crystal	symmetry	system	method	result
Ta2Nb2CN3	C2/m	(010) surface, 7.5 Å film	DFT-PBEsol	D(E) averaged from about 0.2 eV below to about 0.2 eV above EF 0.635 states/eV per atom
TaMo	Cmmm, No. 65	(010) slab, t_film = 7.0 Å	DFT-PBEsol	D(E) averaged from about 0.2 eV below to about 0.2 eV above EF 1.024 states/eV per atom
Ge3C	P3m1	(11-20) surface, 3.6 Å film	DFT-PBE	D(E) averaged from about 0.2 eV below to about 0.2 eV above EF 0.171 states/eV per atom
L12 Fe3Ga	Pm-3m	(111) surface, 6.3 Å film	DFT (r2SCAN)	D(E) averaged from about 0.2 eV below to about 0.2 eV above EF 0.719 states/eV per atom; spin polarization ratio near the Fermi energy -70.11 %; maximum site-projected spin moment 2.859 Bohr magnetons